## VMn5Ga4 in P4/mmm, tetragonal
r²SCAN results
magnetisation: 0.66 T
spin polarisation at Fermi level: -11 %

## Hf6MnCo5 in Cmmm, orthorhombic
r²SCAN results
magnetisation: 0.26 T
spin polarisation at Fermi level: 72 %

## KTlReF6 in P-31c
r²SCAN results
magnetisation: 0.21 T

## C3H15Cl3MnNO3P in P21
r2SCAN+rVV10 results
magnetisation: 0.21 T

## TlAg2F6 in P21/c
r²SCAN results
magnetisation: 0.079 T
spin polarisation at Fermi level: -100 %

## YNp2O6 in P-3m1
r²SCAN results
magnetisation: 0.50 T
spin polarisation at Fermi level: 100 %

## Mn2Nb3VO12 in Pc, monoclinic
r2SCAN+U results
magnetisation: 0.57 T

## Ba4Pd3NbO12 in R-3m, rhombohedral
r²SCAN results
magnetisation: 0.041 T
spin polarisation at Fermi level: 100 %

## V12NiAl3 in Pmmm
r²SCAN results
magnetisation: 0.027 T
spin polarisation at Fermi level: 5 %

## VOF2 in P1, triclinic
r2SCAN+U results
magnetisation: 0.23 T

## Ta3Se4S2 in P3m1, trigonal
r2SCAN+rVV10 results
magnetisation: 0.13 T
spin polarisation at Fermi level: -37 %

## MgV2O2F6 in P1, triclinic
r2SCAN+U results
magnetisation: 0.15 T